SOGGA gives Co6AlSi [P4/mmm] a near-Fermi-level density of states (DOS, window half-width ≈ 0.4 eV) of 1.253 states/eV per atom, a spin polarisation of the electronic states near the Fermi level of -51.37 % and a highest spin magnetic moment among all atomic sites of 1.520 μB.
optPBE-vdW predicts that Ti5WRu4 [P4/mmm] has a near-Fermi-level density of states (DOS, window half-width ≈ 0.4 eV) of 0.513 states/eV per atom.
DFT-PBEsol predicts that a neutral Ta vacancy in TaCuGe2 [P4/nmm] (32-atom cell) has a near-Fermi-level density of states (DOS, window half-width ≈ 0.4 eV) of 0.271 states/eV per atom.
vdW-DF gives RhAg2In [P4/mmm, tetragonal] a near-Fermi-level density of states (DOS, window half-width ≈ 0.4 eV) of 0.286 states/eV per atom.
DFT-PBEsol gives Cu2C3S3 [P-1, triclinic] a near-Fermi-level density of states (DOS, window half-width ≈ 0.4 eV) of 0.215 states/eV per atom, a polycrystalline shear modulus in the Voigt-Reuss-Hill approximation of 24.05 GPa, an isotropic Young's modulus in the Voigt–Reuss–Hill (VRH) scheme of 63.71 GPa and a Poisson's ratio (Voigt–Reuss–Hill average) of 0.325.
vdW-DF3-opt1 gives a neutral vanadium-on-Nb antisite in TiNbV4 [F-43m, cubic] (24-atom simulation cell) a near-Fermi-level density of states (DOS, window half-width ≈ 0.4 eV) of 1.676 states/eV per atom.
DFT (r2SCAN) predicts that a neutral Si-on-Ta antisite (5-fold site) in Ta2VC2Si [I4mm] (30-atom cell) has a near-Fermi-level density of states (DOS, window half-width ≈ 0.4 eV) of 0.355 states/eV per atom.
DFT-PBEsol gives Al substituting for Cr in NbWCrN3 [Cm] (1 in 4) a near-Fermi-level density of states (DOS, window half-width ≈ 0.4 eV) of 0.391 states/eV per atom, a spin polarisation of the electronic states near the Fermi level of -4.41 %, a total magnetization of the cell of 2.252 μB and a highest spin magnetic moment among all atomic sites of 2.188 μB.
DFT-PBEsol predicts that a Li_{Cu} center (next to 10 Cu and 2 Rh) in RhCu8 [I4/mmm, tetragonal] (sublattice concentration 1/24) has a near-Fermi-level density of states (DOS, window half-width ≈ 0.4 eV) of 0.463 states/eV per atom.
hybrid DFT (HSE06) predicts that a neutral Sc_{Hf} center (next to 12 Al, 3 Hf and 1 Sc) in ScHf3Al8 [P3m1, trigonal] (36-atom simulation cell) has a near-Fermi-level density of states (DOS, window half-width ≈ 0.4 eV) of 0.339 states/eV per atom.
DFT-PBEsol gives a Ba_{Sr} center in Sr2Rh3Sn [R-3m, rhombohedral] (sublattice concentration 1/8) a near-Fermi-level density of states (DOS, window half-width ≈ 0.4 eV) of 0.640 states/eV per atom.
MGGAC gives SrAuZn3 [I4mm] a near-Fermi-level density of states (DOS, window half-width ≈ 0.4 eV) of 0.480 states/eV per atom.